Calculated properties

## unmodified TiN (100) surface, ordered monolayer of the sulfonic acid C8H18O3S (R-SO3H → RSO3* + ½ H2, R = octyl), 3.74 molecules/nm², 1 per cell
rev-vdW-DF2 results
remark: not checked against measurements
energy change per molecule on reaction of the gas with the uncoated surface (negative if energy is released): -3.15 eV
areal reaction energy ΔE/A (uncoated surface and gas as reference, ΔE < 0 favorable): -11.8 eV/nm²
work function Φ of the uncoated substrate: 3.20 eV

## bare La2O3(0001) in its hexagonal polymorph, ordered monolayer of the phosphonic acid C6H7O3P (R-PO(OH)2 → RPO3H* + H*, R = phenyl, H* on a surface anion), 2.99 molecules/nm², 2 per cell
r²SCAN+rVV10 on rev-vdW-DF2 geometries results
remark: not checked against measurements; protons moved, so the layer isn't quite the equation's product; includes a rearrangement of the surface
energy change per molecule on reaction of the gas with the uncoated surface (negative if energy is released): -4.28 eV

## unmodified iridium (111), ordered monolayer of the sulfonic acid C18H38O3S (R-SO3H → RSO3* + ½ H2, R = octadecyl), 4.49 molecules/nm², 2 per cell
r²SCAN+rVV10 on rev-vdW-DF2 geometries results
remark: not checked against measurements; a thicker slab probably binds a little more strongly
energy change per molecule on reaction of the gas with the uncoated surface (negative if energy is released): -2.75 eV

## unmodified RuAl (110) surface, ordered monolayer of the carboxylic acid C13H26O2 (R-COOH → RCOO* + ½ H2, R = dodecyl), 3.99 molecules/nm², 1 per cell
optB88-vdW on rev-vdW-DF2 geometries results
remark: not checked against measurements; r2SCAN+rVV10's magnetism here may be an artefact
energy change per molecule on reaction of the gas with the uncoated surface (negative if energy is released): -2.73 eV

## bare rutile SnO2(110), ordered monolayer of the carboxylic acid C13H26O2 (R-COOH → RCOO* + H*, R = dodecyl, H* on a surface anion), 2.33 molecules/nm², 1 per cell
rev-vdW-DF2 results
remark: not checked against measurements; sensitive to the slab's thickness
energy change per molecule on reaction of the gas with the uncoated surface (negative if energy is released): -3.38 eV
areal reaction energy ΔE/A (uncoated surface and gas as reference, ΔE < 0 favorable): -7.9 eV/nm²

## unmodified platinum (111), ordered monolayer of the phosphonic acid C6H7O3P (R-PO(OH)2 → RPO3* + H2, R = phenyl), 5 molecules/nm², 2 per cell
rev-vdW-DF2 results
remark: not checked against measurements
energy change per molecule on reaction of the gas with the uncoated surface (negative if energy is released): -0.22 eV
areal reaction energy ΔE/A (uncoated surface and gas as reference, ΔE < 0 favorable): -1.1 eV/nm²
work function Φ of the uncoated substrate: 5.97 eV

## bare wurtzite ZnO(10-10), ordered monolayer of the sulfonic acid C6H6O3S (R-SO3H → RSO3* + H*, R = phenyl, H* on a surface anion), 2.39 molecules/nm², 2 per cell
r²SCAN+rVV10 on rev-vdW-DF2 geometries results
remark: not checked against measurements
energy change per molecule on reaction of the gas with the uncoated surface (negative if energy is released): -3.31 eV

## bare monoclinic ZrO2(-111), ordered monolayer of the carboxylic acid C7H5F9O2 (R-COOH → RCOO* + H*, R = 1H,1H,2H,2H-perfluorohexyl, H* on a surface anion), 2.25 molecules per nm², 1 per cell
optB88-vdW on rev-vdW-DF2 geometries results
remark: not checked against measurements
energy change per molecule on reaction of the gas with the uncoated surface (negative if energy is released): -3.14 eV

## bare α-Al2O3(1-102), ordered monolayer of the alcohol C12H26O (R-OH → RO* + H*, R = dodecyl, H* on a surface anion), 2.74 molecules per nm², 2 per cell
BEEF-vdW on rev-vdW-DF2 geometries results
remark: not checked against measurements
energy change per molecule on reaction of the gas with the uncoated surface (negative if energy is released): -2.09 eV

## unmodified AlN (10-10) surface, ordered monolayer of the sulfonic acid C18H38O3S (R-SO3H → RSO3* + H*, R = octadecyl, H* on a surface anion), 4.32 molecules/nm², 2 per cell
r²SCAN+rVV10 on rev-vdW-DF2 geometries results
remark: not checked against measurements
energy change per molecule on reaction of the gas with the uncoated surface (negative if energy is released): -6.09 eV

## unmodified tantalum (110), ordered monolayer of the alkyne C14H26 (R-C≡CH → RCC* + ½ H2, R = dodecyl), 4.35 molecules/nm², 1 per cell
rev-vdW-DF2 results
remark: not checked against measurements
energy change per molecule on reaction of the gas with the uncoated surface (negative if energy is released): -4.86 eV
areal reaction energy ΔE/A (uncoated surface and gas as reference, ΔE < 0 favorable): -21.1 eV/nm²
work function Φ of the uncoated substrate: 4.98 eV

## α-quartz SiO2(0001) surface with a geminal silanol density of 9.7 nm⁻², ordered monolayer of the aminosilane C15H36N2Si (O-H* + R-SiMe2(NMe2) → O-SiMe2R* + HNMe2, R = 11-aminoundecyl), 1.95 molecules/nm², 2 per cell
r²SCAN+rVV10 on rev-vdW-DF2 geometries results
remark: not checked against measurements
energy change per molecule on reaction of the gas with the uncoated surface (negative if energy is released): -1.31 eV